Calculated properties

With ωB97X-D3(BJ), we obtain for the gas-phase ligand exchange RuHCl3 + SiH4 → RuH2Cl2 + SiH3Cl a newly formed Ru–H bond distance in product 1 of 1.54 Å, a Ru–H Mayer bond order in the first product (new bond) of 0.95, a Ru Hirshfeld charge (first product) of 0.44 e, a d(Si–Cl) of the new bond in the second product of 2.05 Å, a Mayer bond order (MBO) of the newly formed Si–Cl bond in the second product of 1.13 and a net charge on Si in the second product from Hirshfeld population analysis of 0.34 e.